Computed values

Within r2SCAN+rVV10 shifted to the HSE06 gap, monoclinic C17H15BrO (C2) is found to have a n(589 nm, E ⊥ ab) of 1.73, a refractive index along the b axis at 589 nm of 1.83 and a refractive index n along [100] at λ = 589 nm of 1.86.
cubic TiFeNiZn (F-43m) was studied in DFT (r2SCAN), where its Ti 3d electron count per atom (filled states) equals 3.1, its DOS-weighted average of E − EF over occupied Ti 3d states equals -1.95 eV, its Fe 3d electron count per atom (filled states) equals 7.0, its DOS-weighted average of E − EF over occupied Fe 3d states equals -1.82 eV, its Ni 3d electron count per atom (filled states) equals 8.8 and its DOS-weighted average of E − EF over occupied Ni 3d states equals -2.26 eV.